Computed values

hexagonal InMo2C (P63/mmc) / r2SCAN meta-GGA / density of states N(E) averaged over approximately E_F ± 0.2 eV: 0.610 states/eV per atom
tetragonal ZnSr2Ba2 (I4/mmm), +2.25% uniaxial strain along [100] / OFR2 / density of states N(E) averaged over approximately E_F ± 0.2 eV: 1.245 states/eV per atom
monoclinic Al4Pd2CaSrSi2 (C2), +2.4% biaxial strain in the (100) plane / AM05 / density of states N(E) averaged over approximately E_F ± 0.2 eV: 0.294 states/eV per atom
tetragonal AlNi4Y2Ge3 (P-4m2), +3% uniaxial strain along [100] / DFT (PBEsol) / density of states N(E) averaged over approximately E_F ± 0.2 eV: 0.602 states/eV per atom / E(ε) − E(0): 6.227 meV per atom / axial stress under uniaxial loading (tensile positive): 4.176 GPa
monoclinic TaAlSe4 (P2/m) / HSE06+D3(BJ) / density of states N(E) averaged over approximately E_F ± 0.2 eV: 0.086 states/eV per atom
tetragonal NiPt6Fe (P4/mmm), +1% biaxial strain in the (001) plane / r2SCAN meta-GGA / density of states N(E) averaged over approximately E_F ± 0.2 eV: 0.851 states/eV per atom / largest local spin magnetic moment μ_spin: 3.602 Bohr magnetons
orthorhombic PtV3B4 (Pmmm), +3% biaxial strain in the (001) plane, other dimensions held / r2SCAN meta-GGA / density of states N(E) averaged over approximately E_F ± 0.2 eV: 0.741 states/eV per atom / E(ε) − E(0): 29.16 meV per atom / average in-plane normal stress (+ tensile, − compressive): 15.77 GPa
B2 TiPt, at 16 GPa / BEEF-vdW / density of states N(E) averaged over approximately E_F ± 0.2 eV: 1.414 states/eV per atom / Fermi-surface average of v_F: 3.985 10⁵ m/s / C11: 198.9 GPa / C12: 269.5 GPa / C44: 70.32 GPa
rhombohedral ZnRh4Zr2Sc (R-3m), -3% biaxial strain in the (11-20) plane / r2SCAN meta-GGA / density of states N(E) averaged over approximately E_F ± 0.2 eV: 0.531 states/eV per atom / E(ε) − E(0): 24.38 meV per atom / average in-plane normal stress (+ tensile, − compressive): -8.424 GPa
cubic MoC (molybdenum monocarbide) (F-43m) / MS2 / density of states N(E) averaged over approximately E_F ± 0.2 eV: 0.613 states/eV per atom / Fermi-surface average of v_F: 3.674 10⁵ m/s / relative energy E_rel vs. the WC-type polymorph: 698.8 meV per atom
tetragonal PdScNS (P4/mmm), on the lattice of ScNiNS / DFT (PBEsol) / density of states N(E) averaged over approximately E_F ± 0.2 eV: 0.239 states/eV per atom / Fermi-surface average of v_F: 8.783 10⁵ m/s
monoclinic TiCoScSi2 (C2/m), +1% biaxial strain in the (100) plane / DFT (PBEsol) / density of states N(E) averaged over approximately E_F ± 0.2 eV: 0.629 states/eV per atom / E(ε) − E(0): 2.436 meV per atom / average in-plane normal stress (+ tensile, − compressive): 2.743 GPa